With PBEsol, we obtain for Cu at the Ir(111)/N-terminated wurtzite AlN(000-1) coincidence interface (0.77 nm² of interface per solute atom, surface cell ratio 4:3, relative rotation 30°, residual AlN strain 1% / 1%) (remark: not checked against measurements; an idealized interface, with no sites tried inside the AlN) a lowest segregation energy, referenced to a substitutional site in bulk Ir (negative values favour segregation) of -0.78 eV.
With r²SCAN, we obtain for In-doped Ir Σ5 (210)[001] symmetric tilt grain boundary (fcc) (solute coverage of one atom per 0.83 nm²) (remark: this method missed its lab check) a lowest segregation energy, referenced to a substitutional site in bulk Ir (negative values favour segregation) of -1.13 eV.
Calculations on Ti at the coincidence interface of Ir(111) with TiN(001) (substituting on the most open Ir site, one solute atom per 1.02 nm², matched at 16:11 surface cells, rotated by 4.3°, TiN strained by 3.6% and 0.3%) with r²SCAN (remark: not checked against measurements; an idealized interface, with no sites tried inside the TiN) yield an energy change on moving the solute from a substitutional site in bulk Ir to the segregation site of -0.02 eV.
With r²SCAN, we obtain for Mn at the Ir/TaN coincidence phase boundary, (111) plane of Ir against the N-terminated (0001) plane of WC-type TaN (on the most loosely packed Ir site, 1.02 nm²/solute, 16:13 matched surface cells, rotated 13.9°, TaN strained by 2.7%/2.7%) (remark: not checked against measurements; an idealized interface, with no sites tried inside the TaN) an energy change on moving the solute from a substitutional site in bulk Ir to the segregation site of -0.78 eV.